orthorhombic Ga6Zr5Sc5 (Amm2, orthorhombic)
functional: DFT (r2SCAN)
crystal density: 5.48 g/cm^3
decomposition energy ΔE_d (compound minus competing phases): 35 meV/atom
energy of cohesion: 4.66 eV atom⁻¹
density of states at the Fermi level: 0.92 per eV per atom

monoclinic Ti9La4Si4O30 (C2/m, monoclinic)
functional: DFT (r2SCAN)
E_form: -3.39 eV atom⁻¹

Ge4TeSe3 (Pmn21)
functional: r²SCAN+rVV10
crystal density: 5.61 g/cm^3
decomposition energy ΔE_d (compound minus competing phases): 70 meV/atom
energy of cohesion: 3.47 eV atom⁻¹

Mn5GeSi2 (Amm2)
functional: DFT (r2SCAN)
mean E_vac for a set of vacancies: 1.42 eV

monoclinic PtLa4O8(111) slab (C2/m, monoclinic)
functional: r²SCAN+U+rVV10
ionization potential (IP): 3.69 eV

tetragonal GaMg2AgTe4 (I-42m, tetragonal), H in an interstitial position (H_i)
functional: r²SCAN+rVV10, against HSE06's band edges
depth of the defect's deepest level from the nearer band edge: 1.07 eV
donor depth below E_c: 1.07 eV
acceptor charge transition level referenced to the VBM: 1.11 eV
formation energy of H_i⁺ at the VBM: 0.78 eV

cubic ZnO2 (Pa-3, cubic)
functional: DFT (r2SCAN)
E_form: -0.89 eV atom⁻¹
experimental value: formation enthalpy -300 kJ/mol

triclinic V2P4S13 (P-1, triclinic)
functional: r²SCAN+rVV10
bulk elastic modulus: 18 GPa